DFT results

Within B3LYP-D4/C-PCM with no outer waters, aqueous-phase [TiF(H<sub>2</sub>O)<sub>5</sub>]2+ (octahedral, one unpaired electron) is found to have a bond length from Ti to F of 1.812 Å, a shortest bond length from Ti to water of 2.083 Å and a longest bond length from Ti to water of 2.166 Å.